compound, symmetry, functional, ΔH_f [eV atom⁻¹]
tetragonal Cs₂CaH₂Cl₂, No. 139, r²SCAN+rVV10, -1.55